Calculated properties

Within r2SCAN shifted to the HSE06 gap, orthorhombic Ce$_2$AcUS$_8$ (Pmmm) is found to have a refractive index at 589 nm for light polarized along a of 4.18, a real part of the refractive index for E ∥ b at 589 nm of 4.12 and a real part of the refractive index for E ∥ c at 589 nm of 4.35.
Within r2SCAN shifted to the HSE06 gap, monoclinic In$_2$AlCrS$_6$ (C2/c) is found to have a RI at 589 nm (vibration direction 13° from a) of 2.77, a refractive index at 22° from [001] at a wavelength of 589 nm of 2.86 and a real part of the refractive index for E ∥ b at 589 nm of 2.88.
Within r2SCAN shifted to the HSE06 gap, rhombohedral silver chromium diselenide (R$\bar{3}$m) is found to have a refractive index at 589 nm (E ⊥ c) of 3.63 and a real part of the refractive index for E ∥ c at 589 nm of 4.05.
rhombohedral Na$_2$LiCrCl$_6$ (R3) was studied in r2SCAN+U shifted to the HSE06 gap, where its refractive index at 589 nm (E ⊥ c) equals 1.79 and its real part of the refractive index for E ∥ c at 589 nm equals 1.80.
rhombohedral cesium trifluoride (R$\bar{3}$m) was studied in r2SCAN shifted to the HSE06 gap, where its refractive index at 589 nm (E ⊥ c) equals 1.43 and its real part of the refractive index for E ∥ c at 589 nm equals 2.60.
Within r2SCAN shifted to the HSE06 gap, K(O2)4 (P1) is found to have a RI at 589 nm (vibration direction 20° from a) of 0.01, a refractive index at 48° from [001] at a wavelength of 589 nm of 1.07 and an index of refraction at 589 nm along a principal axis tilted 42° from b of 1.63.
Within r2SCAN+rVV10 shifted to the HSE06 gap, orthorhombic oxygen (Fmmm) is found to have a refractive index at 589 nm for light polarized along a of 1.46, a real part of the refractive index for E ∥ b at 589 nm of 1.57 and a real part of the refractive index for E ∥ c at 589 nm of 1.70. Experiment gives O2 (solid) a refractive index of 1.25 (4 K).
Within r2SCAN shifted to the HSE06 gap + SOC, monoclinic bismuth sulfate (C2/c) is found to have a refractive index at 21° from [001] at a wavelength of 589 nm of 1.82, a real part of the refractive index for E ∥ b at 589 nm of 1.82 and a RI at 589 nm (vibration direction 14° from a) of 1.84.
Within r2SCAN+rVV10 shifted to the HSE06 gap, tetragonal CsCeTe$_4$ (P4/nbm) is found to have a refractive index at 589 nm (E ⊥ c) of 3.30 and a real part of the refractive index for E ∥ c at 589 nm of 2.50.
LiAgHgCl4 (Imma) was studied in r2SCAN shifted to the HSE06 gap, where its refractive index at 589 nm for light polarized along a equals 1.99, its real part of the refractive index for E ∥ b at 589 nm equals 2.05 and its real part of the refractive index for E ∥ c at 589 nm equals 2.03.
rhombohedral RbNa$_2$InF$_6$ (R3) was studied in r2SCAN shifted to the HSE06 gap, where its refractive index at 589 nm (E ⊥ c) equals 1.41 and its real part of the refractive index for E ∥ c at 589 nm equals 1.40.
Within r2SCAN+rVV10 shifted to the HSE06 gap, monoclinic LaGeTe$_3$ (P2$_1$/c) is found to have a refractive index at 22° from [001] at a wavelength of 589 nm of 4.02, a real part of the refractive index for E ∥ b at 589 nm of 4.06 and a RI at 589 nm (vibration direction 57° from a) of 4.46.
Within r2SCAN shifted to the HSE06 gap, orthorhombic Zn$_2$MnN$_3$ (Cmc2$_1$) is found to have a refractive index at 589 nm for light polarized along a of 3.65, a real part of the refractive index for E ∥ b at 589 nm of 3.39 and a real part of the refractive index for E ∥ c at 589 nm of 3.46.
Within r2SCAN+rVV10 shifted to the HSE06 gap, rhombohedral Tl$_8$NpS$_6$ (R$\bar{3}$) is found to have a refractive index at 589 nm (E ⊥ c) of 3.50 and a real part of the refractive index for E ∥ c at 589 nm of 3.65.
triclinic C$_8$H$_{10}$Br$_3$Cu$_2$NO$_2$ (P$\bar{1}$) was studied in r2SCAN+rVV10 shifted to the HSE06 gap, where its index of refraction at 589 nm along a principal axis tilted 45° from b equals 1.80, its RI at 589 nm (vibration direction 5° from a) equals 1.96 and its index of refraction at 589 nm along a principal axis tilted 46° from b equals 2.00.
Within r2SCAN+U shifted to the HSE06 gap, BiMn2O5 (Pbam) is found to have a refractive index at 589 nm for light polarized along a of 2.62, a real part of the refractive index for E ∥ b at 589 nm of 2.76 and a real part of the refractive index for E ∥ c at 589 nm of 2.81.